Computed values

pristine α-Al2O3(0001), surface Al atom (bonded to 3 O, and to Cl of the adsorbate; 0.2 Å above the adsorbate-free surface's top heavy atom) beside intact adsorbed SiCl4, coverage 0.73 per nm² by HSE06 ΔSCF on r2SCAN+rVV10 geometries (remark: its lab check passed, but had no case like this; its calibration, in a metal, may not carry over; at best metastable, as a reacted form is lower) => core-level Al 2p3/2 binding energy (from the vacuum level of the adsorbate-free surface, calibrated to one measured line) 78.76 eV